Computed values

[GGA-PBEsol] LaSnPt2 [P4/mmm]: N(E) within ~0.2 eV of EF = 0.446 states/eV per atom
[r2SCAN+SOC] Zr3CN [R-3], under uniaxial strain of -1.6% in the [0001] direction: N(E) within ~0.2 eV of EF = 0.709 states/eV per atom
[GGA-PBE] BaHfFe2Si2 [P4mm], biaxial ε∥ = -1.6%, (100) plane: N(E) within ~0.2 eV of EF = 0.773 states/eV per atom, elastic strain energy = 4.341 meV/atom, mean biaxial stress (tension positive) = -2.143 GPa
[GGA-PBE] MnZn [Pm-3m]: N(E) within ~0.2 eV of EF = 0.559 states/eV per atom, average electron speed at the Fermi level = 3.140 10⁵ m/s, spin polarisation in the vicinity of the Fermi level = -10.61 %, elastic stiffness coefficient c11 = 94.71 GPa, elastic stiffness coefficient c12 = 106.4 GPa, elastic stiffness coefficient c44 = 105.6 GPa
[LDA] Co3Ti2Si4 [P-3m1], in the Co3V2Si4 lattice: N(E) within ~0.2 eV of EF = 0.686 states/eV per atom
[LAK] Pd3Ru2PtSi3 [Amm2], biaxial ε∥ = +1%, (001) plane: N(E) within ~0.2 eV of EF = 0.490 states/eV per atom
[GGA-PBEsol] PbGe [P63mc], biaxial ε∥ = +1.5%, (11-20) plane: N(E) within ~0.2 eV of EF = 0.187 states/eV per atom, average electron speed at the Fermi level = 4.847 10⁵ m/s, elastic strain energy = 3.593 meV/atom, mean biaxial stress (tension positive) = 1.206 GPa
[GGA-PBEsol] bcc Na: N(E) within ~0.2 eV of EF = 0.458 states/eV per atom, average electron speed at the Fermi level = 10.71 10⁵ m/s, Voigt–Reuss–Hill shear modulus = 2.81 GPa, VRH-averaged elastic modulus E = 7.54 GPa, elastic stiffness coefficient c11 = 8.82 GPa, elastic stiffness coefficient c12 = 7.37 GPa [measured: shear modulus = 2.53 GPa (bcc, 298 K), Young's modulus = 6.8 GPa (bcc), C11 = 7.39 GPa (cubic, single crystal, 299 K), C12 = 6.3 GPa (single crystal, 298 K)]
[GGA-PBE] Ti2W3 [C2/m]: N(E) within ~0.2 eV of EF = 1.100 states/eV per atom
[GGA-PBE] ZrTaSiGe [Pmm2]: N(E) within ~0.2 eV of EF = 0.433 states/eV per atom
[LDA] B5N3Sb2 [R3m]: N(E) within ~0.2 eV of EF = 0.168 states/eV per atom
[GGA-PBEsol] LuGa3 [Pm-3m]: N(E) within ~0.2 eV of EF = 0.379 states/eV per atom, average electron speed at the Fermi level = 7.893 10⁵ m/s, Voigt–Reuss–Hill shear modulus = 45.36 GPa, VRH-averaged elastic modulus E = 114.1 GPa, elastic stiffness coefficient c11 = 137.8 GPa, elastic stiffness coefficient c12 = 48.65 GPa